Calculated properties

Within vdW-DF-C09, the (101̄0) face of TaN (P6₃/mmc, no. 194) (10.0 Å film) (remark: doubtful: it includes the strain energy of another functional's geometry) is found to have a surface energy of 2.84 J/m².

Within PET-OMAD-S (machine-learned potential), the (010) surface of TiMo2 (Fmmm) (6.9 Å film) is found to have a surface energy of 2.59 J/m².

Within DFT-r2SCAN, the (112̄0) face of In₃P₂As (P3m1, no. 156) (4.2 Å film) is found to have a surface energy of 0.54 J/m².

The (001) face of B20 NiSi (P2₁3, no. 198) (9.0 Å film) was studied in optB86b-vdW (remark: doubtful: it includes the strain energy of another functional's geometry), where its surface energy equals 1.16 J/m².

Within DFT-PBEsol, the (112̄0) face of NbCsF₆ (R3̄, no. 148) (4.0 Å film) is found to have a surface energy of 0.08 J/m².

The (110) face of rock salt ZrN (Fm3̄m, no. 225) (6.5 Å film) was studied in MACE-MPA-0 (machine-learned potential), where its surface energy equals 2.39 J/m².

Within SevenNet-0 (machine-learned potential), the (10-10) surface of ThRhAl (P-62m) (12.3 Å film) is found to have a surface energy of 1.06 J/m².

Within SevenNet-l3i5 (machine-learned potential), the (112̄0) face of BiCsF₆ (R3̄, no. 148) (4.0 Å film) (remark: doubtful) is found to have a surface energy of 0.07 J/m².

Within DFT-PBE, the (112̄0) face of lithium niobite (NbLiO₂) (5.8 Å film) is found to have a surface energy of 2.07 J/m².

Within DFT-PBEsol, the (11-20) surface of CrPtTe2 (P-3m1) (6.2 Å film) is found to have a surface energy of 0.58 J/m².

The (010) face of marcasite-type FeSe₂ (Pnnm, no. 58) (11.6 Å film) was studied in DFT-PBEsol (remark: doubtful: it includes the strain energy of another functional's geometry), where its surface energy equals 1.23 J/m².

The (110) face of Co₂MoTi₃ (Fmm2, no. 42) (6.4 Å film) was studied in EAM (force field), where its surface energy equals 1.78 J/m².

The (11-20) surface of FeCo5 (P-6m2) (4.9 Å film) was studied in MACE-MPA-0 (machine-learned potential), where its surface energy equals 2.47 J/m².

The (112̄0) face of NbTaC₂ (R3̄m, no. 166) (9.5 Å film) was studied in MACE-MPA-0 (machine-learned potential), where its surface energy equals 2.58 J/m².

Within BLYP+SOC, the (110) face of bcc W (11.2 Å film) (remark: doubtful: it includes the strain energy of another functional's geometry) is found to have a surface energy of 2.45 J/m². In the lab, W (bcc, Im-3m) shows a mean surface energy of 2.8 J/m².

Within DFT-r2SCAN, the (100) face of MoW₂ (C2/m, no. 12) (19.1 Å film) (remark: doubtful: it includes the strain energy of another functional's geometry) is found to have a surface energy of 3.95 J/m².

The (010) face of HgCdMg₂Te₄ (Cm, no. 8) (9.3 Å film) was studied in PET-OMat-S (machine-learned potential), where its surface energy equals 0.22 J/m².

Within DFT-PBEsol, the (112̄0) face of In₂CaP₂ (P6₃/mmc, no. 194) (8.0 Å film) is found to have a surface energy of 0.86 J/m².

The (100) face of C54 TiSi₂ (8.4 Å film) was studied in RPBE (remark: doubtful: it includes the strain energy of another functional's geometry), where its surface energy equals 1.91 J/m².

The (110) face of rock salt ScN (Fm3̄m, no. 225) (11.1 Å film) was studied in DFT (LDA) (remark: doubtful: it includes the strain energy of another functional's geometry), where its surface energy equals 3.16 J/m².

The (100) face of NiHfSi₂ (Pmn2₁, no. 31) (3.9 Å film) was studied in DFT-PBE, where its surface energy equals 1.45 J/m².

Within CHGNet 0.3.0 (machine-learned potential), the (010) face of PdLi₂O₂ (Immm, no. 71) (3.8 Å film) is found to have a surface energy of 0.42 J/m².

Within PET-OMat-S (machine-learned potential), the (101̄0) face of ZrHfC₂ (R3̄m, no. 166) (5.7 Å film) is found to have a surface energy of 3.40 J/m².

Within DFT-PBE, the (11-20) surface of CdInAlO4 (R3m) (5.0 Å film) is found to have a surface energy of 0.90 J/m².